Relaxed structures from a DFT study of these cases:
- an O vacancy with added F near the interface of amorphous Al2O3 on SnO(001)
- an O vacancy near the interface of amorphous Al2O3 on SnO(001)

They can include metastable forms and reference structures, such as a clean host or a free molecule. Learned potentials proposed many of the starting structures, and made any amorphous part.

A periodic cell (Al50FO123Sn48, charge -1), relaxed in HSE06+D3(BJ):
222
Lattice="10.7281 0 0 0 10.7281 0 0 0 28.4067" pbc="T T T"
Sn 7.078 1.89 1.747
Sn 4.555 4.526 1.728
Sn 9.966 4.619 1.73
Sn 7.186 7.306 1.7
Sn 9.701 9.989 1.733
Sn 1.738 1.892 1.784
Sn 1.844 7.284 1.853
Sn 4.288 9.906 1.895
O 8.553 3.286 2.801
O 5.96 5.887 2.845
O 0.362 8.657 2.838
O 5.63 0.52 2.899
O 0.276 0.599 2.912
O 3.185 3.208 2.93
O 3.278 5.884 2.898
O 8.643 5.968 2.86
O 5.725 8.565 2.874
O 8.301 0.624 3.009
O 5.864 3.203 3.018
O 0.497 3.282 3.015
O 0.602 5.972 2.99
O 8.422 8.659 2.999
O 2.941 0.541 3.055
O 3.035 8.55 3.18
Sn 7.262 4.594 3.999
Sn 9.846 7.304 4.041
Sn 4.429 1.889 4.099
Sn 9.762 1.948 4.05
Sn 1.887 4.569 4.083
Sn 4.539 7.19 4.075
Sn 7.042 9.95 4.07
Sn 1.61 9.954 4.119
Sn 1.762 1.847 6.548
Sn 7.122 1.851 6.542
Sn 4.564 4.506 6.544
Sn 9.927 4.548 6.534
Sn 1.828 7.215 6.545
Sn 7.194 7.22 6.538
Sn 4.379 9.871 6.549
Sn 9.741 9.906 6.545
O 8.555 3.205 7.633
O 0.394 8.564 7.632
O 0.338 0.517 7.668
O 3.018 0.485 7.724
O 5.701 0.485 7.653
O 8.379 0.527 7.739
O 0.502 3.2 7.745
O 3.187 3.167 7.662
O 3.248 5.849 7.666
O 0.569 5.884 7.723
O 5.933 5.855 7.701
O 8.61 5.888 7.67
O 5.761 8.536 7.65
O 5.871 3.17 7.771
O 3.083 8.529 7.784
O 8.446 8.566 7.766
Sn 4.447 1.821 8.83
Sn 9.806 1.858 8.814
Sn 1.884 4.524 8.82
Sn 7.251 4.528 8.817
Sn 4.514 7.186 8.823
Sn 9.874 7.22 8.824
Sn 1.698 9.884 8.827
Sn 7.061 9.891 8.829
Sn 9.95 4.426 11.25
Sn 1.787 1.764 11.27
Sn 7.123 1.789 11.332
Sn 4.635 4.461 11.293
Sn 1.915 7.174 11.287
Sn 7.152 7.18 11.307
Sn 9.731 9.892 11.288
Sn 4.378 9.829 11.361
O 3.247 3.099 12.335
O 0.317 0.479 12.366
O 8.589 3.131 12.381
O 0.616 5.835 12.421
O 3.299 5.803 12.38
O 8.665 5.818 12.366
O 0.381 8.501 12.351
O 5.773 8.505 12.449
O 3 0.441 12.51
O 5.688 0.45 12.459
O 8.357 0.431 12.503
O 0.549 3.137 12.465
O 5.988 5.803 12.479
O 5.907 3.13 12.571
O 3.076 8.479 12.608
O 8.459 8.467 12.577
Sn 9.908 7.138 13.361
Sn 1.957 4.433 13.519
Sn 4.439 1.802 13.645
Sn 9.85 1.822 13.616
Sn 7.291 4.468 13.626
Sn 1.68 9.863 13.647
Sn 7.055 9.851 13.645
Sn 4.515 7.126 13.678
O 10.485 4.61 15.646
Al 10.412 6.572 15.909
O 1.52 6.316 16.044
O 3.105 8.848 16.393
Al 1.376 4.594 16.54
O 0.11 8.255 16.663
O 8.957 6.11 16.939
Al 1.895 7.776 16.947
O 2.59 3.511 16.96
Al 9.557 4.439 17.146
O 0.558 1.671 17.321
O 8.904 0.102 17.352
O 8.669 3.029 17.648
Al 3.887 9.834 17.567
O 5.859 4.091 17.699
Al 9.884 9.342 17.67
O 3.394 0.752 17.845
Al 2.193 2.055 17.788
Al 9.719 1.568 17.957
O 8.326 8.59 17.989
O 5.676 9.46 17.974
O 0.322 4.782 18.058
Al 7.354 10.274 18.228
Al 6.991 3.03 18.433
Al 8.377 6.901 18.41
O 4.389 6.75 18.472
O 1.745 7.162 18.631
O 6.722 1.29 18.734
O 6.775 6.682 18.924
Al 5.555 7.955 18.978
Al 5.762 5.19 19.051
O 3.07 9.378 19.069
O 10.724 9.47 19.227
Al 0.519 5.985 19.381
O 2.23 2.019 19.634
O 9.468 6.208 19.597
O 9.626 1.268 19.666
Al 3.258 6.225 19.679
Al 3.023 0.346 19.786
O 7.07 4.12 19.861
Al 1.621 8.626 19.933
O 7.689 10.184 20.004
O 1.916 5.082 20.175
O 4.572 5.216 20.427
Al 6.413 0.825 20.5
Al 9.551 10.107 20.487
O 4.553 0.678 20.628
O 5.698 8.453 20.695
Al 2.093 3.37 20.779
O 0.561 7.318 20.752
O 3.013 7.448 20.978
O 1.929 10.096 21.031
Al 9.994 2.02 21.176
O 8.909 8.481 21.266
Al 9.398 6.716 21.37
O 6.251 2.33 21.487
O 0.558 3.143 21.535
Al 7.244 3.935 21.633
Al 7.223 9.053 21.563
O 3.556 3.239 21.764
O 10.063 0.385 21.887
O 8.838 3.178 21.853
O 7.865 5.846 21.925
Al 4.463 7.988 21.892
Al 4.597 1.864 21.969
Al 1.508 6.488 22.064
O 6.764 10.704 22.113
Al 4.322 4.915 22.233
O 10.581 5.667 22.37
O 4.989 6.568 22.699
Al 2.166 9.621 22.688
Al 10.112 3.95 22.921
O 2.639 5.377 22.892
O 3.903 9.301 22.924
O 5.988 4.418 23.02
O 1.575 7.959 23.097
O 6.914 8.281 23.124
Al 6.708 6.385 23.161
O 4.375 1.135 23.548
Al 7.175 0.765 23.6
Al 10.435 0.496 23.658
O 1.444 0.007 23.797
O 10.533 2.321 23.833
F 10.118 9.08 23.839
O 8.731 0.272 24.134
O 7.141 2.397 24.174
O 9.059 4.429 24.315
Al 4.629 10.002 24.383
Al 0.589 8.066 24.502
O 3.92 3.68 24.556
Al 5.756 3.456 24.723
Al 2.654 4.963 24.659
O 7.092 6.665 24.88
Al 6.889 8.48 24.924
O 6.325 10.498 24.862
Al 3.663 1.892 25.061
O 1.006 4.417 25.113
O 10.452 6.843 25.349
O 5.117 8.469 25.303
Al 0.469 2.673 25.445
Al 8.298 3.061 25.434
Al 10.041 5.103 25.639
O 3.19 6.234 25.632
O 3.551 10.681 25.616
O 2.022 1.897 25.708
O 1.401 8.962 25.702
Al 1.636 0.06 25.754
O 10.598 0.527 25.778
O 5.18 2.136 25.936
O 6.903 4.117 25.946
Al 8.932 10.695 25.859
O 8.382 8.936 26.066
O 9.826 3.357 26.383
Al 7.055 5.79 26.411
Al 4.365 7.221 26.385
Al 6.208 0.837 26.453
O 7.918 1.269 26.504
Al 9.503 7.599 26.703
O 8.767 5.992 26.905
O 5.708 6.475 27.216
O 3.391 8.298 27.45
Al 1.587 8.66 27.425
Al 3.803 10.048 27.351
O 2.042 10.408 27.628
O 5.401 10.631 27.643
O 10.703 8.119 27.844
